First-principles data

KRhSe$_2$ [No. 166] was studied in DFT-HSE06, where its stiffness matrix element C33 equals 74.53 GPa, its stiffness matrix element C44 equals 28.51 GPa, its ν (Hill average) equals 0.265, its polycrystalline P-wave velocity equals 4.326 km s⁻¹, its polycrystalline shear wave velocity equals 2.446 km s⁻¹ and its Debye temperature from elastic constants equals 285.9 K.
SrMg$_2$As$_2$ [No. 139] was studied in DFT-PBEsol, where its stiffness matrix element C33 equals 78.75 GPa, its stiffness matrix element C44 equals 1.69 GPa and its ν (Hill average) equals 0.370.
Within DFT-PBEsol, Mg$_3$Sc$_4$Zr [No. 123] is found to have a stiffness matrix element C33 of 64.51 GPa, a stiffness matrix element C44 of 54.17 GPa, a ν (Hill average) of 0.274, a polycrystalline P-wave velocity of 5.469 km s⁻¹, a polycrystalline shear wave velocity of 3.051 km s⁻¹ and a Debye temperature from elastic constants of 356.5 K.
Within DFT-PBEsol, NaSr$_2$CsCl$_6$ [No. 146] is found to have a stiffness matrix element C33 of 26.85 GPa, a stiffness matrix element C44 of 9.30 GPa, a ν (Hill average) of 0.344, a polycrystalline P-wave velocity of 3.281 km s⁻¹, a polycrystalline shear wave velocity of 1.599 km s⁻¹ and a Debye temperature from elastic constants of 168.2 K.
Co$_3$GaAl$_2$ [No. 123] was studied in DFT-PBEsol, where its stiffness matrix element C33 equals 296.0 GPa, its stiffness matrix element C44 equals 143.6 GPa, its ν (Hill average) equals 0.266, its polycrystalline P-wave velocity equals 6.822 km s⁻¹, its polycrystalline shear wave velocity equals 3.852 km s⁻¹ and its Debye temperature from elastic constants equals 568.2 K.
NbRhAl$_2$ [No. 123] was studied in DFT-PBEsol, where its stiffness matrix element C33 equals 230.1 GPa, its stiffness matrix element C44 equals 126.8 GPa, its direction-averaged ω$_p$ equals 4.806 eV, its unscreened plasma energy in the basal plane equals 5.018 eV, its Drude plasma energy ħω_p along the c axis equals 4.349 eV and its ρ$_{0λ}$ averaged over transport directions equals 13.52 10⁻¹⁶ Ω m².
ZrVW [P4/nmm] was studied in DFT-PBEsol, where its stiffness matrix element C33 equals 189.4 GPa, its stiffness matrix element C44 equals 24.47 GPa, its direction-averaged ω$_p$ equals 4.937 eV, its unscreened plasma energy in the basal plane equals 5.377 eV, its Drude plasma energy ħω_p along the c axis equals 3.912 eV and its ρ$_{0λ}$ averaged over transport directions equals 7.619 10⁻¹⁶ Ω m².
Within DFT-PBEsol, ScTiP$_2$ [No. 141] is found to have a stiffness matrix element C33 of 301.7 GPa, a stiffness matrix element C44 of 51.98 GPa, a ν (Hill average) of 0.242, a polycrystalline P-wave velocity of 7.619 km s⁻¹, a polycrystalline shear wave velocity of 4.448 km s⁻¹ and a Debye temperature from elastic constants of 578.2 K.
Within DFT-r2SCAN, YScSi [No. 139] is found to have a stiffness matrix element C33 of 190.4 GPa, a stiffness matrix element C44 of 51.17 GPa, a ν (Hill average) of 0.216, a polycrystalline P-wave velocity of 6.254 km s⁻¹, a polycrystalline shear wave velocity of 3.766 km s⁻¹ and a Debye temperature from elastic constants of 436.6 K.
HfGaAl$_2$ [No. 123] was studied in SG4, where its stiffness matrix element C33 equals 155.8 GPa, its stiffness matrix element C44 equals 64.11 GPa, its direction-averaged ω$_p$ equals 7.336 eV, its unscreened plasma energy in the basal plane equals 7.286 eV, its Drude plasma energy ħω_p along the c axis equals 7.435 eV and its ρ$_{0λ}$ averaged over transport directions equals 8.791 10⁻¹⁶ Ω m².
Within DFT-PBEsol, SrCa3Li2 [P4mm] is found to have a stiffness matrix element C33 of 21.00 GPa, a stiffness matrix element C44 of 13.91 GPa, a direction-averaged ω$_p$ of 3.672 eV, an unscreened plasma energy in the basal plane of 3.597 eV, a Drude plasma energy ħω_p along the c axis of 3.818 eV and a ρ$_{0λ}$ averaged over transport directions of 17.90 10⁻¹⁶ Ω m².
TaVN [P-3m1] was studied in DFT-PBEsol, where its stiffness matrix element C33 equals 413.7 GPa, its stiffness matrix element C44 equals 98.63 GPa, its direction-averaged ω$_p$ equals 4.943 eV, its unscreened plasma energy in the basal plane equals 4.869 eV, its Drude plasma energy ħω_p along the c axis equals 5.088 eV and its ρ$_{0λ}$ averaged over transport directions equals 10.24 10⁻¹⁶ Ω m².
Within DFT-PBEsol, AgZn5 [P-62m] is found to have a stiffness matrix element C33 of 158.8 GPa, a stiffness matrix element C44 of 61.09 GPa, a direction-averaged ω$_p$ of 6.713 eV, an unscreened plasma energy in the basal plane of 5.980 eV, a Drude plasma energy ħω_p along the c axis of 7.980 eV and a ρ$_{0λ}$ averaged over transport directions of 14.66 10⁻¹⁶ Ω m².
Within DFT-PBEsol, La$_2$AgCuSi$_2$ [No. 187] is found to have a stiffness matrix element C33 of 97.43 GPa, a stiffness matrix element C44 of 47.83 GPa, a direction-averaged ω$_p$ of 2.327 eV, an unscreened plasma energy in the basal plane of 2.781 eV, a ρ$_{0λ}$ averaged over transport directions of 41.12 10⁻¹⁶ Ω m² and a bulk resistivity × MFP, basal plane of 30.01 10⁻¹⁶ Ω m².
Y3CuAl3Ge2 [P-62m] was studied in DFT-PBEsol, where its stiffness matrix element C33 equals 169.7 GPa, its stiffness matrix element C44 equals 84.62 GPa, its ν (Hill average) equals 0.231, its polycrystalline P-wave velocity equals 5.612 km s⁻¹, its polycrystalline shear wave velocity equals 3.318 km s⁻¹ and its Debye temperature from elastic constants equals 409.0 K.
Within DFT-PBEsol, Ta$_4$SiC$_2$As [No. 187] is found to have a stiffness matrix element C33 of 389.0 GPa, a stiffness matrix element C44 of 210.3 GPa, a ν (Hill average) of 0.261, a polycrystalline P-wave velocity of 5.719 km s⁻¹, a polycrystalline shear wave velocity of 3.250 km s⁻¹ and a Debye temperature from elastic constants of 449.1 K.
CaAlNbIr$_2$ [No. 119] was studied in DFT-PBEsol, where its stiffness matrix element C33 equals 239.7 GPa, its stiffness matrix element C44 equals 33.73 GPa, its direction-averaged ω$_p$ equals 3.462 eV, its unscreened plasma energy in the basal plane equals 3.363 eV, its Drude plasma energy ħω_p along the c axis equals 3.652 eV and its ρ$_{0λ}$ averaged over transport directions equals 14.66 10⁻¹⁶ Ω m².
LaAgZnAl$_2$ [No. 119] was studied in DFT-HSE06, where its stiffness matrix element C33 equals 117.8 GPa, its stiffness matrix element C44 equals 48.89 GPa, its ν (Hill average) equals 0.249, its polycrystalline P-wave velocity equals 4.835 km s⁻¹, its polycrystalline shear wave velocity equals 2.795 km s⁻¹ and its Debye temperature from elastic constants equals 334.6 K.
Within DFT-HSE06, Ti4ZnInC2 [P-6m2] is found to have a stiffness matrix element C33 of 252.8 GPa, a stiffness matrix element C44 of 62.68 GPa, a ν (Hill average) of 0.231, a polycrystalline P-wave velocity of 6.706 km s⁻¹, a polycrystalline shear wave velocity of 3.968 km s⁻¹ and a Debye temperature from elastic constants of 539.3 K.
Zr$_4$RuRh [No. 123] was studied in DFT-PBEsol, where its stiffness matrix element C33 equals 202.7 GPa, its stiffness matrix element C44 equals 66.88 GPa, its direction-averaged ω$_p$ equals 3.946 eV, its unscreened plasma energy in the basal plane equals 4.386 eV, its Drude plasma energy ħω_p along the c axis equals 2.871 eV and its ρ$_{0λ}$ averaged over transport directions equals 13.01 10⁻¹⁶ Ω m².
Within DFT-PBEsol, LuTiSbO$_6$ [No. 149] is found to have a stiffness matrix element C33 of 191.2 GPa, a stiffness matrix element C44 of 89.47 GPa, a ν (Hill average) of 0.294, a polycrystalline P-wave velocity of 6.299 km s⁻¹, a polycrystalline shear wave velocity of 3.403 km s⁻¹ and a Debye temperature from elastic constants of 492.6 K.
Within DFT-HSE06, CaCdBi [No. 139] is found to have a stiffness matrix element C33 of 76.73 GPa, a stiffness matrix element C44 of 7.19 GPa and a ν (Hill average) of 0.321.
Within DFT-PBEsol, Zr3HfCN3 [P4mm] is found to have a stiffness matrix element C33 of 576.0 GPa, a stiffness matrix element C44 of 143.9 GPa, a ν (Hill average) of 0.231, a polycrystalline P-wave velocity of 7.494 km s⁻¹, a polycrystalline shear wave velocity of 4.431 km s⁻¹ and a Debye temperature from elastic constants of 639.5 K.
Ba$_4$CaO$_5$ [No. 87] was studied in DFT-PBEsol, where its stiffness matrix element C33 equals 132.3 GPa, its stiffness matrix element C44 equals 36.16 GPa, its highest zone-center phonon frequency of the computed cell equals 326.1 cm⁻¹, its ν (Hill average) equals 0.283, its polycrystalline P-wave velocity equals 4.742 km s⁻¹ and its polycrystalline shear wave velocity equals 2.606 km s⁻¹.